| Crystal | Symmetry | System | Method | Remark | Result |
|---|---|---|---|---|---|
| Pb4Sn2Se5Te | P3m1 | Na substituting for Pb (site 1 of 4), 1 in 12 | PET-OMat-S (machine-learned potential) | - | substitution energy -0.9 eV |
| Zn5Cd3S5Se3 | Pm, no. 6 | substitutional P on the Se site (next to 3 Cd and 1 Zn), 1 out of 6 | r2SCAN+rVV10 | doubtful: the moment doesn't fit the electron count, so bands are partly filled on this k-mesh | net spin moment of the cell 0.778 μB; largest spin moment on one atom 0.240 μB |
| RhCo8 | I4/mmm | neutral Rh-on-Co antisite (next to 11 Co and 1 Rh), 27-atom cell, Rh-rich | r2SCAN | - | formation energy 0.1 eV |
| Pd3ZrGe3Si | Pm, no. 6 | neutral Si on the Ge site (next to 4 Ge, 5 Pd and 1 Zr), supercell size: 32 atoms | r2SCAN | - | mean outward shift of the defect site's first shell of neighbours -0.043 Å; largest shift of a host atom 0.092 Å |